Calculated properties

Compound & Space group & Theory & Remark & Excess enthalpy over a mechanical mixture of P$\bar{6}$ Pt$_6$GeSi$_2$ and P$\bar{6}$ Pt$_6$GeGa$_2$ [meV atom⁻¹] \\
\hline
Pt6GeGaSi & P-6 & SCAN & doubtful: it includes the strain energy of another functional's geometry & -17.37 \\